Calculated properties

Sc₂Cu₂O₅ [#33] was studied in DFT-r2SCAN, where its shear modulus equals 68 GPa and its Young modulus equals 178 GPa.